Simulation summary

crystal & symmetry & case & method & remark & result \\
\hline
methylated amorphous SiO2 as a model for SiOCH, with 2.8 Si–CH3 nm⁻² and 1.4 OH nm⁻² & - & reaction O-H* + Ru(EtCp)2 → O-Ru(EtCp)* + EtCpH (Ru(EtCp)2 = bis(ethylcyclopentadienyl)ruthenium) at a full inhibitor layer of benzoic acid (bound by PhCOOH + OH* → C7H5O2* + H2O; 0.7 per nm²), 1.45 nm² surface unit cell & r2SCAN+rVV10 & not checked against measurements; one patch of a glass that a learned potential made; the slab may have a lower form & reaction energy to the adsorbed products, relative to the separated reactants 1.00 eV \\
Si(110), with one H on each top Si atom & - & reaction Si-H* + MoO2Cl2 → Si-MoO2Cl* + HCl, 1.25 nm² cell, gas at 10 Pa & transition-state theory on rev-vdW-DF2//r2SCAN+rVV10 & this method missed its lab check on sticking probabilities; a higher saddle may lie on the way; a spin crossing wasn't calculated; from a constrained structure, not a true saddle; with estimated vibrations & Arrhenius Ea of the reaction from the adsorbed state at 250 °C 0.94 eV; common logarithm of the forward reaction rate coefficient (per second, from the adsorbed state) at 250 °C 2.8; log10 of the reactive uptake coefficient at 250 °C -11.4 \\
SiC (silicon carbide) & P63mc, No. 186 & P_Si at the (4,1) SF on (0001), 4H stacking, Zhdanov indices ordered towards the Si face, total charge +1 e & PBEsol on rescaled r2SCAN geometries (VASP) & not checked against measurements; uncertain by about 0.005 eV from the potential step across the fault & energy change on moving the guest from a bulk cubic site on its lower-energy side of the polar fault to the site nearest the fault plane (negative if bound) 0.098 eV; energy change on moving the guest from a bulk cubic site on its lower-energy side of the polar fault to the lowest-energy site near the fault (negative if bound) -0.003 eV \\
Mo(110) surface with a 1/2 ML (2×1) oxygen overlayer in threefold sites & - & O atom (in C6H15O3Si; bonded to C and Si; one of 2 alike) of reacted Si(OEt)4 (split into C6H15O3Si (on Mo and O) and C2H5O (on Mo)), 0.89 nm⁻² coverage & RPBE ΔSCF on r2SCAN+rVV10 geometries & not checked against measurements; other products may be lower; the hole is probably overscreened in this small cell & core-level O 1s binding-energy shift (relative to O bonded to C and Si in gaseous Si(OEt)4, after adding the adsorbate-free surface's work function) 0.03 eV \\
NaCl-type AlN with Sc substituting 33.3% of the cations & - & no applied stress, one SQS realization with cell contents Al32Sc16N48 & DFT-r2SCAN & - & unit-cell dimension a 4.218 Å \\
gas-phase ion-pair formation e⁻ + SiMe3 → SiMe2⁺ + CH3⁻ + e⁻ & - & - & CCSD(T)//ωB97X-D3(BJ) & not checked against measurements & thermodynamic threshold (T = 0 K) 10.44 eV \\
isolated neutral Al–Mo atom pair & - & unrestricted formalism, lowest electronic state obtained & scalar-relativistic Hartree-Fock & unlike r2SCAN's & 2M_S at R = 0.6 Å 3; 2M_S at R = 0.8 Å 3; 2M_S at R = 1.1 Å 3; 2M_S at R = 1.8 Å 5; 2M_S at R = 2.4 Å 7 \\
the (11-29)[1-100] symmetric tilt grain boundary in hcp Ru & - & - & LAK + Landauer transport & the same calculation in r2SCAN missed its lab check & areal resistance 0.706 fΩ m²; mean electron reflectance 55.3 %; Landauer conductance per unit area 0.7837 ×10¹⁵ S/m² \\